[LDA] Ni₃RhSi₈ (space group Pm-3m) (remark: doubtful: it includes the strain energy of another functional's geometry): ΔE_f = -0.49 eV per atom